Compound  Symmetry  Theory  Remark  Energy relative to wurtzite [meV atom⁻¹]
GaN  P63/mmc  revPBE0  doubtful: it includes the strain energy of another functional's geometry  647.5
BeS (beryllium sulphide)  #194  r²SCAN+rVV10  -  544.9